DFT results

Au₃Pt₂Pd₄ (space group C2/m, monoclinic)
functional: r2SCAN meta-GGA
lightness (L*): 85
a* coordinate in CIELAB color space: 1
b*: 5
CIELAB chroma C*: 5

Zn₄CaGe₃ (space group P4/mmm, tetragonal)
functional: r2SCAN meta-GGA
lightness (L*): 78
a* coordinate in CIELAB color space: 1
b*: -4
CIELAB chroma C*: 4